Calculations on the reaction Ru(EtCp)2 → C14H17Ru* + H* (by C-H scission; Ru(EtCp)2 = bis(ethylcyclopentadienyl)ruthenium) at a full inhibitor layer of HCOOH (bound by HCOOH → CHO2* + ½ H2; 7.6 per nm²) on pristine Ru(0001) (supercell area 1.57 nm², p_gas = 10 Pa) with transition-state theory on rev-vdW-DF2//r2SCAN+rVV10 (remark: not checked against measurements; from a constrained structure, not a true saddle; with estimated vibrations) yield an activation energy for reaction out of the adsorbed state from the Arrhenius equation at 250 °C of 3.08 eV, a base-10 logarithm of the unimolecular rate constant from the adsorbed state in s⁻¹ at 250 °C of -16.8 and a log10 of the reactive sticking probability at 250 °C of -28.8.